Simulation summary

Task: estimate the r2SCAN result for ordered In0.25Ga0.5Al0.25As (space group P-42m, tetragonal).
Answer: theoretical bandgap energy 0.9 eV

Q: What does PBEsol give for ordered Mg0.5Zn0.5S (space group I-42d, tetragonal) (at 4 GPa)?
A: The theoretical bandgap energy is 2.9 eV.

Q: What does PBE0-1/3 give for Mg2SnPbS2Se2 (space group Cm, monoclinic) (-2% uniaxial strain along [001])?
A: The theoretical bandgap energy is 2.5 eV.

Q: What does optB88-vdW give for Pd2CuAl3 (space group P4/mmm, tetragonal)?
A: The theoretical bandgap energy is 0.0 eV.

Task: estimate the r2SCAN result for Zr2TiPt3GeSi2 (space group Imm2).
Answer: theoretical bandgap energy 1.4 eV

Q: What does HSE06 give for MgHfPd2 (space group Fm-3m)?
A: The theoretical bandgap energy is 0.0 eV.

Q: What does HSE03+SOC give for MoW2N6 (space group C222, orthorhombic)?
A: The theoretical bandgap energy is 1.2 eV.

Q: What does TASK give for Cs4AuHCl2 (space group P2/m, monoclinic) (+1.5% uniaxial strain along [010], other dimensions held)?
A: The theoretical bandgap energy is 4.2 eV.